Calculated properties

Pd2Si (P-62m, No. 189), Mg diffusing by the vacancy mechanism, Pd-site substitutional–vacancy pair, vacancy also on the Pd site
functional: PBEsol on r2SCAN geometries
remark: not checked against measurements; the whole cell distorts, so it may depend on the cell's size; activation energies built on it missed their lab check
E_m in the (001) plane: 1.54 eV
upper bound on the migration barrier for three-dimensional diffusion: 1.74 eV
highest transition-state energy among the impurity hops, referenced to the ground-state impurity–vacancy complex: 0.68 eV

wurtzite AlN with Ca on 16.7% of the cation sites and Ti on 16.7% of the cation sites, (0001) film at -2% biaxial strain, one quasi-random Al32Ca8Ti8N48 cell, lowest unconstrained path found for polarization reversal in 48 formula units
functional: HSE06 on r2SCAN+rVV10 geometries
remark: not checked against measurements
switching barrier E_b: 58.1 meV per formula unit

interstitial H in amorphous In-Hf-Zn oxide (In:Hf:Zn = 3:1:2), 145-atom sample no. 4, Fermi level at the conduction band minimum, against ½H2
functional: DFT (r2SCAN)
remark: a learned potential made the glass; not checked against measurements; includes a lasting rearrangement of the glass
E_form at the most stable site (OH beside 2 trapped e⁻, q = -1): 0.13 eV

α-SnO (P4/nmm), interstitial Si
functional: HSE06 + a hydrogenic model with r2SCAN's band mass
remark: an unsure finite-size correction; a lower state may be missing; this method missed its lab check
(2+/+) level relative to the valence band maximum: 0.29 eV
(2+/+) level's depth below the conduction band minimum: 0.04 eV
(+/0) level relative to the valence band maximum: 0.32 eV
(+/0) level's depth below the conduction band minimum: 0.01 eV

tetragonal SrTiO3 (I4/mcm), Tc on Ti's site, net spin 2 μB at charge +1 and 3 μB at charge 0
functional: DFT (r2SCAN)
remark: depends on the cell's size; may include a distortion of the host itself; this method missed its lab check
(+/0) level relative to the valence band maximum: 1.16 eV
(+/0) level's depth below the conduction band minimum: 1.14 eV

MoSi2 (I4/mmm, No. 139), isolated 2.94 nm thick (110) slab, thickness: 13 atomic layers, adsorbate: F (ordered, top side only), coverage: 5.6 atoms/nm²
functional: PBEsol on rescaled r2SCAN geometries
remark: not checked against measurements
surface binding energy per adsorbed F atom with respect to ½ F2 (negative if favourable, not ZPE-corrected): -3.61 eV

Ta2AlC (P6_3/mmc, No. 194), one F atom captured by the Al monovacancy, F adjacent to 2 Al and 2 Ta, including the cost of creating the Al vacancy, relative to gas-phase F2 and pure aluminum
functional: RPBE on rescaled r2SCAN geometries
remark: not checked against measurements
solution energy E_sol excluding zero-point energy: -0.13 eV
solution energy including r2SCAN zero-point energy: -0.11 eV

pristine (001) facet of m-HfO2, surface O atom (bonded to 2 Hf, and to Al of the adsorbate; 0.1 Å above the adsorbate-free surface's top heavy atom; one of 2 alike) beside reacted AlMe2(OiPr) (split into C4H10AlO (on Hf and O) and CH3 (on Hf)), surface coverage 0.95 nm⁻²
functional: r2SCAN ΔSCF on r2SCAN+rVV10 geometries
remark: its lab check passed, but had no case like this; the surface is metastable, as it has a lower form; other products may be lower
O 1s BE (vs. E_vac of the adsorbate-free surface, one-point calibration to experiment): 536.11 eV
O 1s core-level shift with respect to the substrate line: 0.07 eV
initial-state term of ΔE_B(O 1s) relative to the substrate line: -0.25 eV
O 1s core-level shift from the substrate line (final-state part only): 0.32 eV

B-Nb2O5 (C2/c, No. 15), substitutional Ag on the Nb site (Ag_Nb), μ_i = μ_i(pure element) for every species
functional: rev-vdW-DF2 with HSE06 band edges
remark: not checked against measurements
E_form (E_F at midgap): 11.32 eV
energetically most favorable charge state, Fermi level halfway between VBM and CBM: -2 e

acetylacetone (enol) adsorbed on bare tetragonal W2N(001), of the β-Mo2N type, coverage 0.68 per nm², intact
functional: rev-vdW-DF2
remark: the surface is metastable, as it has a lower form
d_min(O_ads-W_surf): 2.06 Å

dimerized silicon (100)-(2×1) with one Si–H bond per dimer atom, reaction Si-H* + SiH3Me → Si-SiH2Me* + H2 (ligand exchange on a hydrogen-ended surface), computational cell spanning 1.18 nm^2
functional: transition-state theory on HSE06-D3(BJ)//r2SCAN+rVV10 with a CCSD(T) cluster correction
remark: not checked against measurements; a lower path may exist
log10 surface reaction rate constant (s⁻¹, from the adsorbed state, 300 °C): -12.3
log10 surface reaction rate constant (s⁻¹, from the adsorbed state, 400 °C): -8.8

InGaZnO4 (P2/m, No. 10), vacancy–Si defect pair (V_Ga–Si_Ga), cation-ordered structure, total magnetic moment 1 μB for q = -1 and 0 μB for q = -2, metastable configuration at q = -1
functional: DFT (r2SCAN)
remark: one charge is never the lowest (negative U)
configuration coordinate displacement ΔQ for the -1/-2 transition: 1.53 amu^½ Å
largest single-atom relaxation between charge states -1 and -2: 0.08 Å

the product complex of the gas-phase protolysis Sc(acac)3 + HI → Sc(acac)2I + Hacac, singlet; Hacac: acetylacetone (enol), acac: acetylacetonate
functional: r2SCAN-D4//ωB97X-D3(BJ)
remark: not checked against measurements
H(298 K) − ΣH(free reactants, 298 K): -37.2 kJ/mol

ruthenium (10-10) surface, bare before adsorption, with 4.4 × 10¹⁴ S atoms/cm² adsorbed, reaction 1/2 S2(g) → S(surface), in-plane supercell area: 0.92 nm2
functional: RPBE//r2SCAN+rVV10
remark: r2SCAN+rVV10 missed its lab check; r2SCAN+rVV10's magnetism here may be an artefact
ΔE_r averaged over coverage from 0 to this value: -2.98 eV
mean differential reaction energy over the coverage step from 2.2 per nm² to this coverage: -2.96 eV

aqueous conversion of [Ce(C4H4O5)(H2O)6]⁺ (tricapped trigonal prismatic, doublet, ligand bound by 1 alcohol OH and 2 carboxyl O, protonated at coordinated alcohol O) to [Ce(C4H4O5)(H2O)7]⁺ (dodecahedral, doublet, ligand bound by 1 carboxyl O, protonated at alcohol O), balanced by liquid water; ligand, in any protonation state: L-malate
functional: PBE0-D3(BJ)/SMD//B3LYP-D4 with no outer waters
remark: not checked against measurements
standard free energy change ΔG° at 25 °C: 4.3 kJ/mol

In-Ga-Zn oxide (amorphous, 10:1:1 metal atomic ratio), O atom (bonded to 2 In and 1 Ga; 2.73 Å from the defect) at an O vacancy with one H 2.3 Å away (charge -1; as H on metal; the missing O was bonded to 3 In; the metals nearest to the vacant site are In at 1.5 Å, In at 1.9 Å, In at 2.3 Å, In at 3.1 Å and In at 3.5 Å)
functional: DFT (r2SCAN)
remark: such values missed their lab check; a learned potential made the glass; it may ionize in a larger cell; metals trap two of the electrons, and in HSE06 such forms are almost never as stable as charge +1
¹⁷O quadrupolar coupling constant C_Q: 4.03 MHz
electric-field-gradient (EFG) asymmetry η: 0.53

In-Ga-Zn oxide (amorphous, 1:4:1 metal atomic ratio), Ga atom (with a share of the trapped electrons; neighbours O at 1.97, 2.01 and 2.04 Å; nearest metal Zn at 2.90 Å; 1.65 Å from the defect) at an O vacancy with one H 3.1 Å away (charge -1; as H on metal; the missing O was bonded to 3 Ga; the metals nearest to the vacant site are Ga at 1.6 Å, Ga at 2.3 Å, Ga at 2.6 Å, Ga at 3.0 Å and Zn at 3.2 Å)
functional: DFT (r2SCAN)
remark: a learned potential made the glass; it may ionize in a larger cell; metals trap two of the electrons, and in HSE06 such forms are almost never as stable as charge +1; includes a lasting rearrangement of the glass
number of s electrons gained within the atom's sphere on introducing the defect: 0.27

In-Ga-Zn oxide (amorphous, 3:1:2 metal atomic ratio), O atom (of a hydroxyl; neighbours Ga at 1.86 Å (which has 5 O), In at 2.11 Å (6 O); H at 1.015 Å; 1.01 Å from the defect) at interstitial H (charge +1; as a hydroxyl; nearest metals Ga at 2.3 Å, In at 2.7 Å, In at 2.7 Å, In at 2.9 Å and In at 2.9 Å)
functional: HSE06 ΔSCF on r2SCAN geometries
remark: a learned potential made the glass; includes a lasting rearrangement of the glass; without the cell's charged background, about 0.2 eV higher per unit of positive charge
E_B(O 1s) − ⟨E_B(O 1s, defect-free film)⟩: 0.76 eV

In-Ga-Zn oxide (amorphous, 4:1:1 metal atomic ratio), O atom (bonded to 2 In and 1 Ga; 3.78 Å from the defect) at interstitial H (charge +1; as a hydroxyl; nearest metals In at 2.5 Å, In at 2.5 Å, In at 2.8 Å, In at 3.0 Å and In at 3.3 Å)
functional: DFT (r2SCAN)
remark: such values missed their lab check; a learned potential made the glass
¹⁷O quadrupolar coupling constant C_Q: 4.75 MHz
electric-field-gradient (EFG) asymmetry η: 0.76

dissociation of adsorbed CH3OH into adsorbed CH2OH and H on C6H6-precovered Mo(110) (1.7 C6H6 per nm²), periodic surface cell of 1.75 square nanometres
functional: harmonic transition-state theory on r2SCAN+rVV10//rev-vdW-DF2
remark: the same calculation in rev-vdW-DF2 missed its lab check on clean surfaces' barriers; any barrier to entering the layer is left out
log₁₀ of the reaction probability per gas-surface collision at 300 °C, without blocking by the layer: -1.7

Pd segregated at the Σ5 (310)[001] symmetric tilt grain boundary in fcc Ir, 1 solute atom per 0.94 nm²
functional: RPBE
remark: the same calculation in r2SCAN missed its lab check
solute binding energy at the most stable site relative to a substitutional site in bulk Ir, negative if bound: -0.59 eV

reaction SiH3Cl* → SiH2Cl* + H* on Si-terminated NiSi2(111) precovered with 7.8 CO per nm², periodic surface cell of 1.15 square nanometres
functional: harmonic transition-state theory on r2SCAN+rVV10//rev-vdW-DF2
remark: the same calculation in rev-vdW-DF2 missed its lab check on clean surfaces' barriers; the layer has a lower arrangement that the search missed; the surface itself rearranges; counts from the reactant's rearranged layer; the layer is metastable
log₁₀ of the reaction probability per gas-surface collision at 300 °C, without blocking by the layer: -8.2

N dangling bond back-bonded to two Si with H added, near the interface of Si3N4 with the polar faces of Al0.25Ga0.75N, 3.3 Å into the a-Si3N4 layer from interface 1 with the (0001) metal face of Al0.25Ga0.75N
functional: HISS
remark: one site in one model; a lower structure may be missing; not checked against measurements
energy required to remove the H atom to a free neutral atom at fixed defect charge 0: 4.87 eV
E_bind(H) (relative to the isolated atom, ε_F at the VBM of Al0.25Ga0.75N, positive if exothermic): 4.38 eV

reaction SiF3-OAl(OH)2(H2O) + H2O assisted by H3PO4 (aqueous Si–O cleavage, Al silicate cluster model), with 3 extra explicit water molecules and 1 M etchant, via an associative route
functional: ωB97M-V/C-PCM//B3LYP-D4
remark: this method missed its lab check; the metal has fewer neighbors than in many solids, so may react far more easily than its film; the metal may hold too few waters; forms with a further bridge, which can be much lower, were left out
Gibbs free energy of activation ΔG‡ at 25 °C for the greatest climb from the reactants or any previously reached minimum: 56.3 kJ/mol
log10 of the reaction rate per bond in 1/s from the Eyring equation at 25 °C with 1 M etchant: 2.9